When Cs2SF6 [#164] is calculated with r²SCAN, the calculated band gap is 4.0 eV.

When KNaTeBr6 [#149] is calculated with r²SCAN+rVV10, the calculated band gap is 2.7 eV.